DFT results

At the scalar-relativistic r2SCAN level, an isolated pair of neutral O and Mg atoms (lowest electronic state found, spin-unrestricted) shows a S² expectation value at an internuclear distance of 0.3 Å of 0.00, a S² expectation value at an internuclear distance of 0.35 Å of 0.00, a S² expectation value at an internuclear distance of 0.4 Å of 0.00, a S² expectation value at an internuclear distance of 0.45 Å of 0.00, a S² expectation value at an internuclear distance of 0.5 Å of 0.00 and a S² expectation value at an internuclear distance of 0.6 Å of 0.00.
According to transition-state theory on ωB97M-V//PBE0-D3(BJ), the gas-phase reaction Ru(iPr-amd)2 + H2O → Ru(OH)(iPr-amd) + HiPr-amd (iPr-amd: N,N'-diisopropylacetamidinato) (remark: not checked against measurements; the saddle lies below the separated products; the barrier from the reactants' complex may be much higher) has a log10 of the effective first-order rate constant in s⁻¹ for 100 Pa of coreactant at 200 °C of -1.8, a log10 of the effective first-order rate constant in s⁻¹ for 100 Pa of coreactant at 300 °C of 0.3 and a log10 of the effective first-order rate constant in s⁻¹ for 100 Pa of coreactant at 400 °C of 1.7.
At the a collision-limit estimate on PBE0-D3(BJ) level, the gas-phase reaction [ZrCl4]2 → 2 ZrCl4 (remark: not checked against measurements; at the collision or kT/h limit) shows an upper-bound log10 k(p→∞) at 200 °C, with k in s⁻¹ of 13.0.
At the HSE06 on r2SCAN geometries level, a Ga atom (bonded to 4 O; 3.23 Å from the defect) at interstitial H (charge -1; as H on metal; nearest metals Zn at 1.7 Å, Zn at 2.0 Å, Zn at 2.2 Å, Zn at 3.0 Å and Ga at 3.2 Å) in amorphous Ga-Zn oxide (Ga:Zn = 1:5) (remark: such values missed their lab check; a learned potential made the glass; usually not the lowest form at this charge) shows a ⁷¹Ga quadrupole coupling constant (C_Q) of 15.7 MHz.
At the r2SCAN-D4//ωB97X-D3(BJ) level, the gas-phase DEA reaction GeH2(C2H4) + e⁻ → GeH(C2H4)⁻ + H (remark: not checked against measurements) shows a thermodynamic threshold (T = 0 K) of 1.34 eV.
According to DFT (r2SCAN), a Ga atom (neighbours O at 1.95, 1.97, 2.05, 2.07 and 2.07 Å; H at 1.70 Å; nearest metal Ga at 3.02 Å; 1.7 Å from the defect) at interstitial H (charge -1; as H on metal; nearest metals Ga at 1.7 Å, Zn at 1.8 Å, Ga at 2.9 Å, Zn at 2.9 Å and Ga at 3.2 Å) in amorphous InGaZnO4 (remark: not checked against measurements; a learned potential made the glass; usually not the lowest form at this charge; without the cell's charged background, about 0.2 eV higher per unit of positive charge; with the core hole its sign may differ) has an initial-state gallium 1s core-electron binding energy minus its mean value in the film without defects of -0.09 eV and an initial-state Ga 1s core-level binding energy shift relative to the same atom in the defect-free structure of -0.20 eV.
According to harmonic transition-state theory on r2SCAN+rVV10//rev-vdW-DF2, NH2N* → NH2* + N* on TiN(100) (N/Ti-terminated) (remark: the same calculation in rev-vdW-DF2 missed its lab check on barriers) has a log10 of the forward rate constant in s⁻¹ at 200 °C of 0.0, a log10 of the forward rate constant in s⁻¹ at 300 °C of 2.3, a log10 of the forward rate constant in s⁻¹ at 400 °C of 3.9 and a 300 °C reverse rate constant per site at unit coverages, log10(k/s⁻¹) of -2.6.
At the DFT (r2SCAN) level, an In atom (bonded to 6 O; 3.97 Å from the defect) at an O vacancy holding one H (charge +1; as H on metal; the missing O was bonded to 3 Ga; nearest metals Ga at 1.9 Å, Ga at 2.1 Å, Ga at 2.3 Å, In at 3.0 Å and Ga at 3.4 Å) in a-In-Ga-O (cation ratio In:Ga = 1:5) (remark: not checked against measurements; a learned potential made the glass; without the cell's charged background, about 0.2 eV higher per unit of positive charge; with the core hole its sign may differ) shows an initial-state indium 1s core-electron binding energy minus its mean value in the film without defects of -0.57 eV and an initial-state In 1s core-level binding energy shift relative to the same atom in the defect-free structure of 0.01 eV.